{"compound": "Hf6HgBiPb", "space_group": "P-6", "method": "HSE06", "heat of formation [eV atom⁻¹]": -0.13}
{"compound": "Bi2Te3", "space_group": "Pnma", "system": "2D form, 1-layer", "method": "HSE06+D3", "cleavage energy Ecl [J/m^2]": 0.24}
{"compound": "CaIrInGa2Al", "space_group": "Pmma", "method": "HSE06", "electronic density of states near the Fermi level (within about 0.4 eV) [states/eV per atom]": 0.229}
{"compound": "IrNi14Ga", "space_group": "Amm2", "method": "r2SCAN", "electronic density of states near the Fermi level (within about 0.4 eV) [states/eV per atom]": 1.096, "spin polarization near EF [%]": -64.49, "maximum local spin moment [Bohr magnetons]": 0.794}
{"compound": "A7 Sb", "system": "Y on a lattice site, 1.85% Y doping", "method": "HSE06", "electronic density of states near the Fermi level (within about 0.4 eV) [states/eV per atom]": 0.116}
{"compound": "Li2Ba2ZrS5", "space_group": "C2/m", "method": "HSE06", "theoretical maximum gap around the Fermi energy [eV]": 1.924, "theoretical electronic gap between occupied and empty levels [eV]": 1.924}
{"compound": "La6NSe3S2", "space_group": "C2/m", "system": "neutral S self-interstitial, 36-atom simulation cell", "method": "HSEsol", "electronic density of states near the Fermi level (within about 0.4 eV) [states/eV per atom]": 0.307}
{"compound": "YAgSe2", "space_group": "P-421m", "system": "(001)-oriented surface, thickness t = 4.3 Å", "method": "rSCAN", "remark": "doubtful: it includes the strain energy of another functional's geometry", "surface energy σ [J/m^2]": 0.32}
{"compound": "Ti2MoAu", "space_group": "Fm-3m", "system": "neutral Au-on-Ti antisite, 32-atom cell, from the pure elements", "method": "MACE-MPA-0 (machine-learned potential)", "E_f [eV]": 1.10}
{"compound": "PdNi2Ag3In9", "space_group": "P3m1", "method": "r2SCAN", "lattice parameter a [Å]": 4.612, "cell length c [Å]": 16.58}
{"compound": "TaNbMoP3", "space_group": "P3m1", "system": "Hf substituting for Ta, 1 in 4", "method": "LDA", "remark": "doubtful: it includes the strain energy of another functional's geometry", "substitution energy [eV]": -0.42}
{"compound": "WMo2VTe8", "space_group": "P3m1", "method": "r2SCAN", "maximum local spin moment [Bohr magnetons]": 1.238}
{"compound": "TaW6", "space_group": "R-3", "system": "(10-10)-oriented surface, thickness t = 3.4 Å", "method": "r2SCAN", "surface energy σ [J/m^2]": 3.61}
{"compound": "TiW", "space_group": "Cmme", "system": "(010) surface, 9.1 Å film", "method": "PBEsol", "electronic density of states near the Fermi level (within about 0.2 eV) [states/eV per atom]": 1.438}
{"compound": "SrH2O2", "space_group": "Pnma", "system": "Pb on the Sr site, 1/8 substitution", "method": "PET-OMat-S+D3(BJ) (machine-learned potential)", "substitution energy [eV]": 4.26}
{"compound": "SnPtTe3S", "space_group": "P1", "method": "LDA", "remark": "doubtful: it includes the strain energy of another functional's geometry", "ΔE_mix vs. C2/m SnPtTe4 and C2/m SnPtS4 [meV atom⁻¹]": 32.07}